First-principles data

Task: estimate the r2SCAN result for monoclinic Ba2 Ga1 Pd6 Sn1 (#12).
Answer: modulus of the gallium nuclear quadrupole coupling e²Qq/h 53.4 MHz, highest-frequency Ga NQR line 26.7 MHz, electric field gradient (EFG) Vzz at tin nuclei -19.2 ×10²¹ V/m² and Sn quadrupolar asymmetry parameter ηQ 0.10